First-principles data

w-AlN:La with La at 16.7% of cation sites, (0001) film, 0% epitaxial strain, one Al₄₀La₈N₄₈ SQS supercell
functional: GGA-PBEsol
remark: not checked against measurements
lattice constant a: 3.251 Å
lattice constant c: 5.186 Å